First-principles data

compound  symmetry  case  theory  remark  result
Mg₁₀Zn₃Ga₃  P6̄2m, #189  -  DFT (r2SCAN)  -  lattice constant a 7.966 Å; lattice constant c 5.673 Å
SiGe  P2₁/m, #11  arsenic dopant on a germanium site (next to 1 Ge and 3 Si), 6.25% As doping  DFT (r2SCAN)  -  lattice constant a 5.544 Å; lattice constant b 3.918 Å; lattice constant c 7.841 Å; mean distance from the doped site to its 4 nearest neighbours 2.451 Å; change in volume per atom -0.212 %
YZr3  P63/mmc  -  DFT (r2SCAN)  -  lattice constant a 6.698 Å; lattice constant c 5.224 Å; density 5.931 g/cm³; mean distance to the nearest neighbour 3.230 Å; shortest distance between two atoms 3.209 Å
CoNi2Cu2  P-3m1  -  DFT (r2SCAN)  -  lattice constant a 2.478 Å; lattice constant c 10.26 Å
CuInSiSe₄  I4̄, #82  boron dopant on a silicon site, 1-in-5 replacement  DFT (r2SCAN)  -  lattice constant a 5.831 Å; lattice constant c 10.23 Å; mean distance from the doped site to its 4 nearest neighbours 2.078 Å; change in volume per atom -1.425 %
In₂Al₂PSb₃  P4̄m2, #115  arsenic dopant on a phosphorus site, 1-in-4 replacement  DFT (r2SCAN)  -  lattice constant a 4.396 Å; lattice constant c 12.44 Å; mean distance from the doped site to its 4 nearest neighbours 2.673 Å; change in volume per atom 0.641 %
Fe₂NiB₂  P4/mbm, #127  -  DFT-PBEsol  -  lattice constant a 5.307 Å; lattice constant c 2.927 Å
CaZn₂GaSi  I4̄m2, #119  -  DFT (r2SCAN)  -  lattice constant a 4.047 Å; lattice constant c 11.11 Å
MnCu₂Zn₆  C2/m, #12  -  DFT-PBEsol  not the ground state  lattice constant a 11.04 Å; lattice constant b 3.772 Å; lattice constant c 5.928 Å; density 8.143 g/cm³; mean distance to the nearest neighbour 2.574 Å; β of the conventional cell 108.4 °
Ca₂AuAg  Fm3̄m, #225  -  DFT (r2SCAN)  -  lattice constant a 7.274 Å
CaAl₂SiO₆  Cc, #9  nickel dopant on an aluminum site (6-fold site), 1-in-8 replacement  hybrid DFT (HSE06)  -  lattice constant a 9.684 Å; lattice constant b 8.654 Å; lattice constant c 5.290 Å; mean distance from the doped site to its 6 nearest neighbours 2.016 Å; change in volume per atom 0.903 %
La₂Pd₄InSi₃  P4̄m2, #115  gold dopant on a palladium site (site 3 of 3), 1-in-16 replacement  DFT (r2SCAN)  -  lattice constant a 4.316 Å; lattice constant c 10.44 Å; mean distance from the doped site to its 5 nearest neighbours 2.674 Å; change in volume per atom 0.414 %
wurtzite SiC  -  selenium dopant on a carbon site, 1-in-36 replacement  DFT (r2SCAN)  -  lattice constant a 3.093 Å; lattice constant c 5.089 Å; mean distance from the doped site to its 4 nearest neighbours 2.292 Å; change in volume per atom 1.935 %
A15 Ta₃Sn  -  hafnium dopant on a tantalum site, 1-in-24 replacement  DFT (r2SCAN)  -  lattice constant a 5.304 Å; mean distance from the doped site to its 14 nearest neighbours 3.106 Å; change in volume per atom 0.630 %
Hg₁₀SSeTe₈  P1, #1  phosphorus dopant on a tellurium site (site 7 of 8), 1-in-16 replacement  DFT (r2SCAN)  -  lattice constant a 4.552 Å; lattice constant b 7.863 Å; lattice constant c 18.74 Å; mean distance from the doped site to its 4 nearest neighbours 2.473 Å; change in volume per atom -2.003 %
Sb₆S₂Se₂Te₅  P1̄, #2  -  rVV10  -  lattice constant a 4.238 Å; lattice constant b 10.45 Å; lattice constant c 11.17 Å
GaAlB₂As₄  Amm2, #38  zinc dopant on a gallium site, 1-in-4 replacement  DFT (r2SCAN)  -  lattice constant a 3.618 Å; lattice constant b 7.283 Å; lattice constant c 10.90 Å; mean distance from the doped site to its 4 nearest neighbours 2.396 Å; change in volume per atom -0.529 %
Sr₂VNbO₆  C2/m, #12  barium dopant on a strontium site, 1-in-6 replacement  DFT-PBEsol  -  lattice constant a 9.630 Å; lattice constant b 5.558 Å; lattice constant c 5.560 Å; mean distance from the doped site to its 12 nearest neighbours 2.807 Å; change in volume per atom 0.954 %
A15 Cr  -  molybdenum substitutional (14-fold site), 1-in-32 replacement  DFT (r2SCAN)  -  lattice constant a 4.528 Å; mean distance from the doped site to its 14 nearest neighbours 2.665 Å; change in volume per atom 1.299 %
L12 TiIr₃  Pm3̄m, #221  silver dopant on an iridium site, 1-in-24 replacement  DFT (r2SCAN)  -  lattice constant a 3.857 Å; mean distance from the doped site to its 12 nearest neighbours 2.762 Å; change in volume per atom 0.495 %
Sr₅Cu₃  Fmmm, #69  -  DFT (r2SCAN)  -  lattice constant a 11.51 Å; lattice constant b 11.52 Å; lattice constant c 15.93 Å
Ti₂IrSi₂  C2/m, #12  manganese dopant on an iridium site, 1-in-6 replacement  DFT (r2SCAN)  -  lattice constant a 9.660 Å; lattice constant b 3.862 Å; lattice constant c 8.983 Å; mean distance from the doped site to its 4 nearest neighbours 2.287 Å; change in volume per atom -0.811 %
Ba₂AuIn₄Ge₃  P4̄m2, #115  -  DFT (r2SCAN)  -  lattice constant a 4.972 Å; lattice constant c 10.90 Å
BaGe₂Sb₂  C2/m, #12  -  DFT (r2SCAN)  -  lattice constant a 7.519 Å; lattice constant b 4.358 Å; lattice constant c 9.628 Å; density 5.735 g/cm³; mean distance to the nearest neighbour 2.935 Å; mean distance from Ba to its 6 nearest neighbours 3.473 Å